Calculated properties

adsorbate-free Ni(111) surface, ordered monolayer of the alkyne C12H5F17 (R-C≡CH → RCC* + ½ H2, R = 1H,1H,2H,2H-perfluorodecyl), 1-molecule cell, 2.75 molecules/nm² / rev-vdW-DF2 (remark: not checked against measurements) / SAM formation energy per molecule vs the unfunctionalized surface and gas-phase precursor (negative if exothermic): -2.60 eV / ΔE_rxn per unit area (vs uncoated surface + gas, negative if exothermic): -7.2 eV/nm² / φ (uncoated substrate): 5.36 eV
amorphous In-Zn-O with In:Zn = 2:1, O atom (bonded to 3 In and 1 Zn at 2.05 to 2.20 Å), quenched, defect-free, sample ID 8 / LAK on r2SCAN geometries (remark: such values missed their lab check; a learned potential made the glass) / electric quadrupole coupling constant C_Q of the O-17 nucleus: -2.10 MHz
extra O atom at an interstitial site near the SiO2/Si3N4 interface, interface 1, 5.8 Å into a-SiO2, charge 0: bonded to 1 O + 1 Si, charge -2: bonded to 2 Si / r2SCAN meta-GGA (remark: one site in one model; shallow levels aren't counted; the defect moves or rebonds away from this site; its depth differs with its charge) / stable charge q between the valence and conduction band edges of a-Si3N4: -2 e
beta-silicon nitride (P6_3/m), Ti-P pair (Ti_Si–P_Si), charge 0, spin 1/2, about C1 symmetry, nucleus: Ti with 4 N at 1.91 to 1.98 Å, part of the defect and with the most spin / HSE06 hybrid DFT (remark: transition-metal guests' couplings missed their lab check; the orbital term is left out, and may be large) / ⁴⁷Ti anisotropic hyperfine coupling b (A∥ = a + 2b): -14.1 MHz
gas-phase ion-pair formation e⁻ + Nb(O)HEt2 → Nb(O)Et2⁺ + H⁻ + e⁻ / r2SCAN-D4//ωB97X-D3(BJ) (remark: not checked against measurements) / thermochemical threshold at 0 K: 8.66 eV
amorphous phase of GeS2, reaction S-S + NH3 → S-NH2 + H-S of one molecule with one S-S bond, single bond picked as typical, 2.02 Å, attacked S with S/Ge neighbour counts 1/1, leaving S with S/Ge counts 1/1, angle 105° to the bond / PBE0-D3(BJ) on r2SCAN+rVV10 geometries (remark: a learned potential made the glass) / calculated gamma-point energy gap of the simulation cell before exposure to the molecule: 3.00 eV / calculated HOMO–LUMO gap of the reactant-complex cell at Γ: 3.01 eV / calculated Γ–Γ gap of the periodic cell in the product configuration: 3.03 eV
amorphous In-Ga-Zn oxide (In:Ga:Zn = 2:1:3), Zn atom (bonded to 5 O at 1.95 to 2.18 Å), defect-free, quenched sample 5 / r2SCAN with semicore states (remark: such values missed their lab check; a learned potential made the glass) / ⁶⁷Zn quadrupole coupling C_Q (eQV_zz/h): -26.5 MHz
zinc-blende aluminum phosphide (F-43m), K interstitial, under the most favourable growth conditions for the dopant, Δμ_K = -0.47 eV relative to the elemental phase / r2SCAN with HSE06 band edges + a hydrogenic model with r2SCAN's band mass (remark: a lower state may be missing; not checked against measurements) / energy of formation for net charge 0 with the electron chemical potential at the VBM: 4.93 eV